Calculated properties

formula	space group	method	result
rutile MoO2	P42/mnm, #136	WC	total magnetic moment per atom 0.6 Bohr magnetons per atom
MoV4	I4/m, #87	r²SCAN	theoretical energy band gap 0.0 eV